{"formula": "Ni6GeBi3S4", "sg": "Cm", "xc": "r2SCAN+rVV10", "ΔE_f [eV atom⁻¹]": -0.34}